{"compound": "Cd2SSe", "space_group": "P3m1, No. 156", "system": "point defect V_{Cd}[0] (next to 3 S and 1 Se), relative to the pure elements, supercell of 36 atoms", "method": "DFT-PBEsol", "formation energy [eV]": 3.6}